Calculated properties

When the (112) surface of Rh2ZrSi [Cmcm] is calculated with DFT (r2SCAN), the work function Φ is 4.51 eV.

We ran DFT (r2SCAN) on the LiSc<sub>3</sub>Rh<sub>4</sub>(11-23) surface [#166] and found that its work function Φ is 3.63 eV.

We ran DFT (r2SCAN) on the (11-2) surface of Pd8Ge2Si [C2/m] and found that its work function Φ is 4.81 eV.

We ran r2SCAN+rVV10 on the Sc<sub>2</sub>TlC(10-10) surface [#194] and found that its work function Φ is 3.64 eV.

When the Sc<sub>5</sub>CO<sub>5</sub>(0 0 1) surface [#12] is calculated with DFT (r2SCAN), the work function Φ is 2.54 eV.

When the LuMn<sub>3</sub>B<sub>2</sub>(20-21) surface [#191] is calculated with DFT (r2SCAN), the work function Φ is 3.90 eV.

When the (103) surface of Hf2Pd [I4/mmm] is calculated with DFT (r2SCAN), the work function Φ is 4.04 eV.

When the PbTe<sub>2</sub>(2 1 3) surface [#140] is calculated with DFT (r2SCAN), the work function Φ is 4.79 eV.

When the Nb<sub>2</sub>SnC MAX phase(10-12) surface [#194] is calculated with DFT (r2SCAN), the work function Φ is 3.67 eV.

When the CaAuIn<sub>2</sub>(0 4 1) surface [#63] is calculated with DFT (r2SCAN), the work function Φ is 3.67 eV.

We ran DFT (PBEsol) on the HfTiAl(10-12) surface [#194] and found that its work function Φ is 4.00 eV.

When the FeNi<sub>8</sub>(1 1 0) surface [#139] is calculated with DFT (r2SCAN), the work function Φ is 4.78 eV.

When the Sr<sub>4</sub>MnAs<sub>4</sub>(2 1 0) surface [#137] is calculated with DFT (r2SCAN), the work function Φ is 3.00 eV.

We ran DFT (r2SCAN) on the (131) surface of Mn2Rh [Cmcm] and found that its work function Φ is 4.58 eV.

When the Hf<sub>8</sub>Ni<sub>4</sub>N(0 1 0) surface [#74] (non-spin-polarized) is calculated with DFT (r2SCAN), the work function Φ is 3.78 eV.

When the Y<sub>4</sub>ZrSi<sub>3</sub>(0001) surface [#162] is calculated with DFT (r2SCAN), the work function Φ is 2.83 eV.

We ran DFT (r2SCAN) on the RhPd<sub>2</sub>Be<sub>3</sub>(11-20) surface [#164] and found that its work function Φ is 4.80 eV.

When the (11-2) surface of PrPt8P2 [C2/m] is calculated with DFT (r2SCAN), the work function Φ is 4.86 eV.

When the VCr<sub>8</sub>(1 1 0) surface [#139] is calculated with DFT (r2SCAN), the work function Φ is 4.60 eV.

When the Sc<sub>8</sub>CoCu<sub>2</sub>(2 0 -1) surface [#12] is calculated with DFT (r2SCAN), the work function Φ is 3.37 eV.

We ran DFT (r2SCAN) on the Ba<sub>3</sub>Pt<sub>2</sub>Zn<sub>2</sub>As<sub>4</sub>(01-13) surface [#164] and found that its work function Φ is 3.45 eV.

We ran r2SCAN+rVV10 on the AgGe<sub>2</sub>Te<sub>3</sub>(0 1 0) surface [#71] and found that its work function Φ is 4.75 eV.

When a (1 3 0) slab of naldrettite (Pd<sub>2</sub>Sb) is calculated with DFT (r2SCAN), the work function Φ is 4.69 eV.

We ran DFT (PBEsol) on the Sc<sub>2</sub>Rh<sub>3</sub>Ge<sub>5</sub>(2 0 -1) surface [#15] and found that its work function Φ is 4.43 eV.